DFT results

scalar-relativistic r2SCAN gives a two-atom system of uncharged Cu and Pb in free space (lowest electronic state found, relative to the separate atoms) (remark: not checked against measurements) an interaction energy (0.35 Å apart) of 8325.5 eV, an interaction energy (0.4 Å apart) of 5711.6 eV, an interaction energy (0.45 Å apart) of 4043.6 eV, an interaction energy (0.5 Å apart) of 2906.9 eV, an interaction energy (0.6 Å apart) of 1533.4 eV and an interaction energy (0.7 Å apart) of 856.8 eV. scalar-relativistic MP2 gives a two-atom system of uncharged Pd and Ir in free space (lowest electronic state found, relative to the separate atoms) (remark: not checked against measurements; lacks spin-orbit coupling, which matters here) an interaction energy (1.1 Å apart) of 156.4 eV, an interaction energy (1.2 Å apart) of 97.17 eV, an interaction energy (1.3 Å apart) of 60.40 eV, an interaction energy (1.4 Å apart) of 36.74 eV, an interaction energy (1.5 Å apart) of 21.81 eV and an interaction energy (1.6 Å apart) of 12.44 eV. scalar-relativistic Hartree-Fock gives a two-atom system of uncharged Ca and Ta in free space (lowest electronic state found, relative to the separate atoms) (remark: not checked against measurements) an interaction energy (0.3 Å apart) of 8337.2 eV, an interaction energy (0.35 Å apart) of 5562.1 eV, an interaction energy (0.4 Å apart) of 3818.7 eV, an interaction energy (0.45 Å apart) of 2668.1 eV, an interaction energy (0.5 Å apart) of 1909.2 eV and an interaction energy (0.6 Å apart) of 1052.2 eV. scalar-relativistic r2SCAN predicts that a two-atom system of uncharged As and Ru in free space (lowest electronic state found, relative to the separate atoms) (remark: not checked against measurements) has an interaction energy (0.7 Å apart) of 667.2 eV, an interaction energy (0.8 Å apart) of 408.4 eV, an interaction energy (0.9 Å apart) of 256.8 eV, an interaction energy (1 Å apart) of 162.6 eV, an interaction energy (1.1 Å apart) of 101.9 eV and an interaction energy (1.2 Å apart) of 62.60 eV. scalar-relativistic PBE0 gives an isolated pair of neutral Al and W atoms (lowest electronic state found, relative to the separate atoms) (remark: not checked against measurements; lacks spin-orbit coupling, which matters here) an interaction energy (1.5 Å apart) of 13.43 eV, an interaction energy (1.6 Å apart) of 8.753 eV, an interaction energy (1.8 Å apart) of 3.158 eV, an interaction energy (2 Å apart) of 0.256 eV, an interaction energy (2.2 Å apart) of -1.027 eV and an interaction energy (2.4 Å apart) of -1.777 eV. scalar-relativistic Hartree-Fock gives an isolated pair of neutral Sr and I atoms (lowest electronic state found, relative to the separate atoms) (remark: not checked against measurements) an interaction energy (0.8 Å apart) of 622.8 eV, an interaction energy (0.9 Å apart) of 398.1 eV, an interaction energy (1 Å apart) of 267.2 eV, an interaction energy (1.1 Å apart) of 185.0 eV, an interaction energy (1.2 Å apart) of 130.3 eV and an interaction energy (1.3 Å apart) of 92.76 eV. scalar-relativistic PBE0 gives a two-atom system of uncharged Cl and Te in free space (lowest electronic state found, relative to the separate atoms) (remark: not checked against measurements) an interaction energy (0.6 Å apart) of 946.0 eV, an interaction energy (0.7 Å apart) of 565.5 eV, an interaction energy (0.8 Å apart) of 352.0 eV, an interaction energy (0.9 Å apart) of 229.9 eV, an interaction energy (1 Å apart) of 154.5 eV and an interaction energy (1.1 Å apart) of 105.0 eV. scalar-relativistic r2SCAN gives a two-atom system of uncharged V and Nb in free space (lowest electronic state found, relative to the separate atoms) (remark: not checked against measurements) an interaction energy (0.6 Å apart) of 898.5 eV, an interaction energy (0.7 Å apart) of 523.3 eV and an interaction energy (0.8 Å apart) of 297.5 eV.